Computed values

compound, symmetry, system, functional, result
La3CuSiS7, P6_3, -, r2SCAN meta-GGA, theoretical band gap 2.03 eV
Mo2GaC, P-6m2, sheared by +0.75% between the [1-100] and [11-20] axes, r2SCAN meta-GGA, mean Fermi velocity 3.747 10⁵ m/s; energy relative to the unstrained cell 0.234 meV/atom; shear stress 0.635 GPa